Simulation summary

Formula	Symmetry	System	Method	Remark	Smallest-magnitude eigenvalue of the ¹¹¹Cd hyperfine tensor A [MHz]	¹¹¹Cd principal hyperfine coupling of intermediate magnitude [MHz]	Principal component of the ¹¹¹Cd A tensor largest in absolute value [MHz]
wurtzite GaN	P63mc	Cd on Ga's site next to interstitial Li, charge +1, spin 1/2, about Cs symmetry, nucleus: Cd with 4 N at 2.10 to 2.21 Å and 1 Li at 2.40 Å, part of the defect, 2.19 Å from the atom with the most spin	hybrid DFT (HSE06)	the isotropic part lacks core polarization	315	456	467